PBEsol gives LuPt3B (P4mm) an E_f of -0.90 eV atom⁻¹.

LDA gives tetragonal CuAgHgSiTe4 (I-4) an E_f of -0.06 eV atom⁻¹.

HSE06 gives Sc2Zr2Cd (I4/mmm) (remark: doubtful: it includes the strain energy of another functional's geometry) an E_f of -0.11 eV atom⁻¹.

MACE-MPA-0+D3(BJ) (machine-learned potential) gives trigonal CsPbGaCl6 (P312) an E_f of -1.53 eV atom⁻¹.

vdW-DF3-opt2 gives trigonal TiNb2Ta2N5 (P3m1) (remark: doubtful: it includes the strain energy of another functional's geometry) an E_f of -1.44 eV atom⁻¹.

PBEsol gives orthorhombic KGeNO (Pmmn) an E_f of -0.74 eV atom⁻¹.

r2SCAN gives Pd3TeS3Se2 (Cm) an E_f of -0.27 eV atom⁻¹.

HSE06 predicts that monoclinic Ge6S3Se2Te (C2/m) (remark: doubtful: it includes the strain energy of another functional's geometry) has an E_f of -0.12 eV atom⁻¹.

PBEsol predicts that orthorhombic Ti2Nb2CN3 (Amm2) has an E_f of -1.11 eV atom⁻¹.

r2SCAN gives cubic B4AsP3 (P-43m) an E_f of -0.38 eV atom⁻¹.

LDA gives monoclinic TlSbF6 (C2/m) (remark: doubtful: it includes the strain energy of another functional's geometry) an E_f of -2.31 eV atom⁻¹.

MACE-MPA-0 (machine-learned potential) gives Hf3Ni2IrCu3Al3 (Imm2) an E_f of -0.55 eV atom⁻¹.